Simulation summary

MgO, Na_Mg–Li_Mg complex, charge -1, spin 1/2, about Cs symmetry, nucleus: Mg with 6 O at 2.03 to 2.14 Å, 2.03 Å from the atom with the most spin by DD-PBE0 on HSE06 geometries (remark: HSE06, which gave the structure, may spread the hole too far) → CQ(²⁵Mg) 1.84 MHz, spin density integrated over the atom's Voronoi cell -0.003 electrons